Computed values

At the PET-OMat-S (machine-learned potential) level, MgCdSn2P4 in I-4, #82 shows a VRH shear modulus G of 29.11 GPa, a VRH-averaged elastic modulus E of 74.31 GPa, a C11 of 81.36 GPa, a C12 of 42.30 GPa, a C13 of 43.35 GPa and a C33 of 77.96 GPa. According to PBE+D3(BJ), CdHgSSe in P3m1 (remark: doubtful) has a VRH shear modulus G of 12.47 GPa, a VRH-averaged elastic modulus E of 34.66 GPa, a C11 of 70.07 GPa, a C12 of 47.82 GPa, a C13 of 38.33 GPa and a C33 of 83.94 GPa.